DFT results

With transition-state theory on HSE06-D3(BJ)//r²SCAN+rVV10, we obtain for the reaction Ru(tmm)(CO)3 → Ru(tmm)(CO)2* + CO (Ru(tmm)(CO)3 = tricarbonyl(trimethylenemethane)ruthenium) on amorphous SiO2 slab terminated by 4.1 F per nm² (1.45 nm² supercell, gas pressure 10 Pa) (remark: r2SCAN+rVV10 missed its lab check on sticking probabilities; a lower path may exist; one patch of a glass that a learned potential made; the slab has a lower form) an Arrhenius activation energy Ea with the adsorbed state as initial state, T = 250 °C of 2.14 eV, a log10 k_fwd (k_fwd in s⁻¹, adsorbed reactant) at 250 °C of -6.8, a base-10 logarithm of the reverse rate coefficient in s⁻¹ at 250 °C of 8.8 and a log10 of the reaction probability at 250 °C of -17.7.